Calculated properties

## the reaction RuH2(PF3)4(g) + 4 O3(g) → Ru(s) + 4 POF3(g) + H2(g) + 4 O2(g)
CCSD(T) with measured sublimation enthalpies results
heat of reaction at 298 K (ΔH): -16.37 eV

## reaction Rh(CH2CHCH2)(CO)2(g) + 17/6 O3(g) → Rh(s) + 3 CO2(g) + 2 CO(g) + 5/2 H2O(g)
CCSD(T) with measured sublimation enthalpies results
heat of reaction at 298 K (ΔH): -23.10 eV

## reaction 2 Ni(CH2CHCH2)Cp(g) + 6 Al(CH3)2Cl(g) → Ni2Al3(s) + 3 Al(CH3)Cl2(g) + 7 C2H2(g) + 11 CH3(g)
ωB97M(2) with measured sublimation enthalpies and rev-vdW-DF2's formation energy of the solid results
remark: the same calculation in ωB97M-V missed its lab check
heat of reaction at 298 K (ΔH): 31.04 eV

## reaction Ni(acac)2(g) + SiH(CH3)3(g) → Ni(s) + SiH3OC(CH3)(CHC(CH3)(O))(g) + 7/2 C2H4(g) + CO2(g), acac: acetylacetonate
CCSD(T) with measured sublimation enthalpies results
heat of reaction at 298 K (ΔH): 3.22 eV